Calculated properties

We ran r2SCAN on a Ga atom (bonded to 5 O; 3.96 Å from the defect) at an O vacancy holding one H (charge -1; as H on metal; the missing O was bonded to 1 In, 1 Ga and 1 Zn; nearest metals Ga at 1.4 Å, In at 1.7 Å, Zn at 2.2 Å, Zn at 3.3 Å and In at 3.5 Å) in amorphous-phase InGaZnO4 (remark: such values missed their lab check; a learned potential made the glass; metals trap two of the electrons, and in HSE06 such forms are almost never as stable as charge +1) and found that its C_Q(⁷¹Ga) is -9.9 MHz and its asymmetry parameter of the nuclear quadrupole interaction is 0.41.